alpha-quartz SiO₂ (space group P3₂21), C–N complex (C_O–N_O), charge 0, spin 1/2, about C1 symmetry, nucleus: O with 2 Si at 1.61 to 1.62 Å, 2.75 Å from the atom with the most spin by r2SCAN on HSE06 geometries (remark: in a test radical the isotropic part was over 25% off the all-electron value) => ¹⁷O isotropic hyperfine coupling constant -5.85 MHz, anisotropic part b of the ¹⁷O hyperfine interaction (A∥ = a_iso + 2b) -3.83 MHz
monoclinic HfO2 (space group P21/c), Mg on Hf's site next to a vacancy of O, charge -1, spin 1/2, on the O site with 3 Hf at a mean 2.08 Å, about C1 symmetry, nucleus: O with 3 Hf at 2.08 to 2.21 Å and 1 Mg at 2.33 Å, 4.43 Å from the atom with the most spin by PBEsol on HSE06 geometries => ¹⁷O isotropic hyperfine coupling constant -13.8 MHz, anisotropic part b of the ¹⁷O hyperfine interaction (A∥ = a_iso + 2b) -3.85 MHz, ¹⁷O NQCC 1.38 MHz, ∫(ρ↑ − ρ↓) dV over the atom's Voronoi cell 0.050 electrons